Calculated properties

| Crystal | System | Method | Remark | Segregation energy to the first (top) atomic layer from the 9th (negative = energetically favored) [eV] | E_seg(9→2), negative = favourable [eV] | ΔE(9→3) between dimer rows, negative when favorable [eV] | ΔE_seg (L9 → L3, sub-dimer-row site), <0 favourable [eV] | Segregation energy from layer 9 to layer 4 (between dimer rows), negative if favorable [eV] | Energy change on moving the atom from the ninth to the fourth layer, beneath a dimer row [eV] |
|---|---|---|---|---|---|---|---|---|---|
| diamond(001)-(2×1):H | neutral Ge atom on C's site, in-plane supercell area 1.01 nm² | rev-vdW-DF2//r2SCAN+rVV10 | r2SCAN+rVV10 missed its lab check | -4.66 | -2.87 | -2.22 | 0.15 | -1.31 | 0.90 |
| H-terminated Ge(001)-(2×1) | neutral Pb atom on Ge's site, in-plane supercell area 1.28 nm² | HSE06-D3(BJ)//r2SCAN+rVV10 | r2SCAN+rVV10 missed its lab check | 0.02 | -0.13 | -0.25 | 0.14 | -0.17 | 0.17 |
| clean strained-Si (001) surface (2×1, −3.0% in-plane strain) | neutral Sb atom on Si's site, in-plane supercell area 2.22 nm² | r2SCAN+rVV10 | this method missed its lab check; may include the trapping of the dopant's carrier | -1.88 | -0.61 | -0.32 | -0.29 | -0.31 | -0.19 |